[HSE06 on r2SCAN geometries] Si [Fd-3m, cubic], 90° Shockley partial dislocation with an Cr interstitial, Burgers vector 1/6⟨112⟩, line along ⟨110⟩, glide plane (111), core structure: glide set, with the double-period reconstruction, one defect per 15.4 Å of line (remark: the same calculation in r2SCAN missed its lab check): binding energy to the dislocation (positive if they attract, Fermi level 0.09 eV above the valence band) = 0.50 eV, binding energy to the dislocation (positive if they attract, Fermi level 0.97 eV above the valence band) = 0.50 eV